Simulation summary

Formula, Space group, Case, Method, Remark, Result
TaNb₂Ru₃GeSi₂, Amm2, -, optB88-vdW, doubtful: it includes the strain energy of another functional's geometry, "energy of mixing ΔE_mix (reference states: Ta₃Ru₃GeSi₂ and Nb₃Ru₃GeSi₂, both in space group P6̄2m) -1.257 meV per atom"
(112̄0)-oriented SrHSBr surface, P6₃mc, 4.7 Å thick film, rev-vdW-DF2, -, ionization potential (IP) 6.44 eV
(110)-oriented Zr₈N₂O₃ surface, C2/m, 16.4 Å thick film, HSE06, -, workfunction 3.07 eV
LaAg3Zn2, P63/mmc, -, vdW-DF-C09, -, "near-Fermi-level density of states (DOS, window half-width ≈ 0.4 eV) 0.494 states/eV per atom"